DFT results

Crystal, System, Method, Remark, Result
surface step C2H4* + O* → CH2CH* + OH* on the (211) face of iridium, -, harmonic transition-state theory on rev-vdW-DF2, this method missed its lab check on barriers, base-10 logarithm of the per-site forward rate constant in s⁻¹ at 200 °C and unit coverages -3.7; base-10 logarithm of the per-site forward rate constant in s⁻¹ at 300 °C and unit coverages -0.7; base-10 logarithm of the per-site forward rate constant in s⁻¹ at 400 °C and unit coverages 1.3; log10 of the reverse reaction rate per site in s⁻¹ at unit coverages and 300 °C -1.3
reaction Rh(Cp)* → Rh* + (Cp)* on Rh(211), -, harmonic transition-state theory on RPBE//rev-vdW-DF2, -, log10(kf/s⁻¹) at 200 °C 6.6; log10(kf/s⁻¹) at 300 °C 7.6; log10(kf/s⁻¹) at 400 °C 8.4; log10 of the reverse reaction rate per site in s⁻¹ at unit coverages and 300 °C 8.9
the reaction Ru(cymene)(tmm)* → Ru(cyclo[C(C(CH3)2)CHCHC(CH3)CHCH])(tmm)* + H* on Ru(0001), "cymene: p-cymene, tmm: trimethylenemethane", harmonic transition-state theory on optB88-vdW//rev-vdW-DF2, the same calculation in rev-vdW-DF2 missed its lab check on barriers, "log10(kf/s⁻¹) at 200 °C 10.7; log10(kf/s⁻¹) at 300 °C 11.1; log10(kf/s⁻¹) at 400 °C 11.3; log10 of the reverse reaction rate per site in s⁻¹ at unit coverages and 300 °C -15.0; log10 γ at 300 °C, γ = reaction probability per gas-surface collision 0.0"
reaction Al(N(CH3)2)(Me-amd)* → Al(N(CH3)2)* + Me-amd* on Al-terminated θ-CuAl2(001), "Me-amd: N,N'-dimethylacetamidinate", harmonic transition-state theory on rev-vdW-DF2, this method missed its lab check on barriers, log10(kf/s⁻¹) at 200 °C 5.9; log10(kf/s⁻¹) at 300 °C 7.3; log10(kf/s⁻¹) at 400 °C 8.2; log10 of the reverse reaction rate per site in s⁻¹ at unit coverages and 300 °C 5.3
the reaction HCO* → CH* + O* on Si-terminated C54-TiSi2(111), -, harmonic transition-state theory on r²SCAN+rVV10//rev-vdW-DF2, "the same calculation in rev-vdW-DF2 missed its lab check on barriers; the surface itself rearranges; no saddle, as the path falls straight to the products", log10(kf/s⁻¹) at 200 °C 9.1; log10(kf/s⁻¹) at 300 °C 9.8; log10(kf/s⁻¹) at 400 °C 10.3; log10 of the reverse reaction rate per site in s⁻¹ at unit coverages and 300 °C -3.2
the reaction Co(tmeda)(C2H5)Cl* → Co(tmeda)Cl* + C2H5* on Al/Co-terminated CoAl(110), tmeda: tetramethylethylenediamine, harmonic transition-state theory on r²SCAN+rVV10//rev-vdW-DF2, "the same calculation in rev-vdW-DF2 missed its lab check on barriers; the energy of spin polarization is rev-vdW-DF2's; the program warned about an electronic state; may be too high, as its change with spin is borrowed; a lower path, on which other bonds change too, may exist; no saddle, as the path falls straight to the products; the slab's lower magnetic state isn't used", log10(kf/s⁻¹) at 200 °C 7.4; log10(kf/s⁻¹) at 300 °C 8.5; log10(kf/s⁻¹) at 400 °C 9.2
decomposition of the BO adsorbate to B and O adatoms on aluminum-terminated Al3Ta(110), -, harmonic transition-state theory on RPBE//rev-vdW-DF2, -, log10(kf/s⁻¹) at 200 °C -4.0; log10(kf/s⁻¹) at 300 °C -1.1; log10(kf/s⁻¹) at 400 °C 0.9; log10 of the reverse reaction rate per site in s⁻¹ at unit coverages and 300 °C 7.5
SiH2F2(ads) → SiH2F(ads) + F(ads) on Si-terminated PtSi(011) (axes b < a < c), -, harmonic transition-state theory on r²SCAN+rVV10//rev-vdW-DF2, the same calculation in rev-vdW-DF2 missed its lab check on barriers, "log10(kf/s⁻¹) at 200 °C 5.5; log10(kf/s⁻¹) at 300 °C 6.5; log10(kf/s⁻¹) at 400 °C 7.2; log10 of the reverse reaction rate per site in s⁻¹ at unit coverages and 300 °C -4.4; log10 γ at 300 °C, γ = reaction probability per gas-surface collision -6.4"